Computed values

Compound & Symmetry & Case & Theory & Remark & Result \\
\hline
PbMgGeO4 & Pmc21 & on the lattice of CdPbGeO4 & r2SCAN & doubtful: the gap is so narrow that the bands may be crossed or inverted & calculated energy gap 0.09 eV \\
In5P2As2Sb & I-4m2 & - & PBEsol & - & arithmetic mean of the Voigt and Reuss shear moduli 26.32 GPa; Hill-averaged Young's modulus 68.31 GPa; C11 97.21 GPa; C12 27.64 GPa; C13 44.41 GPa; C33 78.77 GPa \\